Computed values

## complexation of aqueous [Ge(OH)₄] by C₃H₄O₄ to form [Ge(C₃H₃O₄)(OH)₃] with loss of H₂O, ligand, in any protonation state: malonate
LC-ωPBE-D3(BJ)/SMD//B3LYP-D4 with no outer waters results
remark: not checked against measurements, and ωB97M-V/SMD's mean absolute error on binding constants is 8.1 log units
log Keq at 25 °C: -2.5